Simulation summary

Compound; Symmetry; Case; Theory; Remark; Result
trigonal Mg₅ZnSe₃Te₃; P3m1, trigonal; +1.5% isotropic strain within the (112̄0) plane; PET-MAD-S 1.6 (machine-learned potential); -; "energy relative to the unstrained cell 2.784 meV/atom; mean in-plane stress, positive in tension 1.039 GPa"
cristobalite-type germanium(IV) oxide; P4₁2₁2, tetragonal; +2.4% isotropic strain within the (100) plane; MACE-MPA-0+D3(BJ) (machine-learned potential); -; "energy relative to the unstrained cell 2.806 meV/atom; mean in-plane stress, positive in tension 1.182 GPa"
trigonal Fe₂Co₃Ga intermetallic; P3̄m1, trigonal; +3% (0001) biaxial strain, out-of-plane dimension fixed; GGA-PBEsol; doubtful; energy relative to the unstrained cell 28.94 meV/atom
cubic PuRu intermetallic; Pm3̄m, cubic; +2.4% axial strain in the [110] direction; PET-OMat-S (machine-learned potential); -; "energy relative to the unstrained cell 1.851 meV/atom; uniaxial stress, positive in tension 1.313 GPa"
monoclinic FeCoNi₂B₄ (iron cobalt nickel boride); Pm, monoclinic; -1.5% axial strain in the [100] direction; MACE-MPA-0 (machine-learned potential); -; "energy relative to the unstrained cell 2.010 meV/atom; uniaxial stress, positive in tension -5.590 GPa"
tetragonal ordered Mg₀.₂Zn₀.₈S₀.₂Te₀.₈; I4̄m2, tetragonal; +1.5% axial strain in the [110] direction; SevenNet-0 (machine-learned potential); -; "energy relative to the unstrained cell 0.576 meV/atom; uniaxial stress, positive in tension 0.439 GPa"
orthorhombic Ba₂RhPdSn₄ intermetallic; Amm2, orthorhombic; +1.5% isotropic strain within the (100) plane; r2SCAN meta-GGA; -; "energy relative to the unstrained cell 2.487 meV/atom; mean in-plane stress, positive in tension 1.015 GPa"
monoclinic ordered Ge₀.₇₅Si₀.₂₅; P2₁/m, monoclinic; +1% isotropic strain within the (001) plane; Tersoff (force field); -; "energy relative to the unstrained cell 2.368 meV/atom; mean in-plane stress, positive in tension 1.726 GPa"
monoclinic Na₆AsPS₈; Pm, monoclinic; -2% axial strain in the [001] direction; r2SCAN meta-GGA; -; "energy relative to the unstrained cell 0.349 meV/atom; uniaxial stress, positive in tension -0.323 GPa"
cubic barium fluorozirconate (BaZrF₆); Fm3̄m, cubic; -2.25% isotropic strain within the (110) plane; PET-OMAD-S (machine-learned potential); -; "energy relative to the unstrained cell 5.294 meV/atom; mean in-plane stress, positive in tension -1.638 GPa"
2H-germanium; -; +4.5% [0001]/[11̄00] shear strain; GFN1-xTB (tight binding); -; "energy relative to the unstrained cell 4.149 meV/atom; shear stress 1.219 GPa"
tetragonal Ba₂AgSbO₆; I4/m, tetragonal; -1.2% axial strain in the [001] direction; SevenNet-0+D3(BJ) (machine-learned potential); -; "energy relative to the unstrained cell 0.530 meV/atom; uniaxial stress, positive in tension -0.937 GPa"
hexagonal tungstia; P6/mmm, hexagonal; +2% isotropic strain within the (112̄0) plane; DFT-LDA; -; "energy relative to the unstrained cell 19.22 meV/atom; mean in-plane stress, positive in tension 10.12 GPa"
trigonal CaK₂Se₂ (calcium potassium selenide); P3̄m1, trigonal; +0.8% isotropic strain within the (101̄0) plane; DFT-LDA; -; "energy relative to the unstrained cell 0.494 meV/atom; mean in-plane stress, positive in tension 0.331 GPa"
monoclinic Pd₄AuIn intermetallic; C2/m, monoclinic; +1.6% isotropic strain within the (001) plane; PET-OMAD-S (machine-learned potential); -; "energy relative to the unstrained cell 4.450 meV/atom; mean in-plane stress, positive in tension 2.783 GPa"
Ag3Sn; P63/mmc; +1.6% biaxial strain in the (10-10) plane; PET-OMat-S (machine-learned potential); -; "energy relative to the unstrained cell 2.320 meV/atom; mean in-plane stress, positive in tension 1.274 GPa"